Simulation summary

Co2V2O7 (C2/m) was studied in HSEsol, where its calculated Eg equals 2.62 eV.
Within r2SCAN+SOC, a neutral Hf interstitial in SrHf2N3 (Immm) (30-atom cell, from the pure elements) (remark: doubtful: it includes the strain energy of another functional's geometry) is found to have a formation energy E_f of 5.99 eV.
The (101) surface of TlSe-type TlInTe2 (I4/mcm) (8.1 Å film) was studied in PET-OMat-S (machine-learned potential), where its E_surf equals 0.28 J/m².
Within HSE06 hybrid DFT, CrCu2Se4 (P-42m) is found to have a calculated largest energy gap near the Fermi level of 0.843 eV and a calculated gap between the highest occupied and lowest unoccupied levels of 0.843 eV.
NPSi2 (P2/m) was studied in r2SCAN0, where its calculated Eg equals 1.62 eV.
A neutral Na vacancy (site 1 of 2) in K2Na3AuO4 (C2/m) (30-atom cell) was studied in r2SCAN meta-GGA, where its mean outward displacement of first-shell atoms from the defect site equals 0.146 Å and its largest host-atom relaxation distance equals 0.215 Å.
Within PET-OMAD-S (machine-learned potential), neutral antisite magnesium on the lanthanum sublattice (site 1 of 5) in Al3La12Mg (P4/mmm) (32-atom cell, from the pure elements) is found to have a formation energy E_f of -0.98 eV.
Within DFT (PBEsol), the (010) Ag2STe2 surface (C2/m) (8.5 Å film) is found to have an E_surf of 0.34 J/m².